Compound & System & Functional & Remark & ΔH(298 K) relative to separated reactants [kJ/mol] \\
\hline
encounter complex in the gas-phase protolytic reaction of HfCl4 with H2O2 yielding Hf(OOH)Cl3 and HCl & S = 0 & r²SCAN-D4//ωB97X-D3(BJ) & not checked against measurements & -62.3 \\
product complex (PC) for the ligand exchange Ir(CH2CHCH2)(CO)3(g) + Si2H6(g) → IrH(CO)3(g) + CH2CHCH2SiH2SiH3(g) & S = 0 & PW6B95-D3(BJ)//ωB97X-D3(BJ) & not checked against measurements & -63.3 \\
product complex (PC) for the ligand exchange WCl6(g) + AlH(CH3)2(g) → WHCl5(g) + Al(CH3)2Cl(g) & S = 0 & r²SCAN-D4//ωB97X-D3(BJ) & not checked against measurements & -133.4 \\
product complex of the gas-phase reaction HfCpCl3 + Si(OCH3)(OSiH3)3 → Hf(OSi(OSiH3)3)Cl3 + cyclo[CH(CH3)CHCHCHCH] & singlet; second reactant: a molecular model of a methoxy group; surface modeled: silica & PBE0-D3(BJ)//ωB97X-D3(BJ) & not checked against measurements & -80.2 \\
the reactant complex of the gas-phase reaction HfCl4 + Si(NH2)4 → Hf(NH2)Cl3 + SiCl(NH2)3 & singlet; second reactant: a molecular model of an amino group; surface modeled: silicon nitride & ωB97M-V//ωB97X-D3(BJ) & not checked against measurements & -161.9 \\
the reactant complex of the gas-phase ligand exchange Ga(CH3)3 + SiH3N(CH3)2 → Ga(N(CH3)2)(CH3)2 + SiH3CH3 & singlet & PBE0-D3(BJ)//ωB97X-D3(BJ) & not checked against measurements & -64.0 \\
intermediate of the gas-phase ligand exchange Rh(CH2CHCHCH2)Cp + Al(CH3)3 → Rh(CH2CHCHCH2)(CH3) + Al(CH3)2Cp & singlet spin state, old bonds retained alongside the new & ωB97M-V//ωB97X-D3(BJ) & not checked against measurements & 30.2 \\
encounter complex of PtCl2(CO)2 and SiH2 preceding the gas-phase insertion that yields Pt(SiH2Cl)Cl(CO)2 & S = 0 & PBE0-D3(BJ)//ωB97X-D3(BJ) & not checked against measurements & -83.3 \\